Computed values

We ran r²SCAN on tetragonal Pd8Sn2As [P4/mmm, no. 123] and found that its density is 10.89 g/cm³, its energy above competing phases is -5 meV/atom, its cohesive energy is 4.33 eV/atom and its states at Fermi level is 0.41 per eV per atom. We ran r²SCAN on Nb8P8HS8 [Cmmm] (no spin) and found that its density is 5.13 g/cm³, its cohesive energy is 5.03 eV/atom and its states at Fermi level is 0.616 per eV per atom. When LaCuBi2 [P4/nmm] is calculated with PBEsol, the density is 10.03 g/cm³ and the states at Fermi level is 0.32 per eV per atom. We ran r²SCAN+rVV10 on tetragonal BaAl2Te4 [P4/nbm, no. 125] and found that its density is 4.75 g/cm³, its energy above competing phases is -69 meV/atom and its cohesive energy is 3.88 eV/atom. When ReP2 (cubic) is measured, the density is 8.83 g/cm³. We ran r²SCAN on orthorhombic ReP2 [Pnnm, no. 58] and found that its density is 9.03 g/cm³, its energy above competing phases is 88 meV/atom and its states at Fermi level is 0.39 per eV per atom. When tetragonal LaBi2O4Cl [P4/mmm, no. 123] is calculated with r²SCAN+D4, the density is 7.72 g/cm³. When tetragonal RhAuZn2 [P4/mmm, no. 123] is calculated with r²SCAN, the density is 12.49 g/cm³, the energy above competing phases is -21 meV/atom, the cohesive energy is 3.36 eV/atom and the states at Fermi level is 0.17 per eV per atom. We ran r²SCAN+rVV10 on rhombohedral NaSnF3 [R-3, no. 148] and found that its density is 3.66 g/cm³, its energy above competing phases is 36 meV/atom and its cohesive energy is 4.11 eV/atom.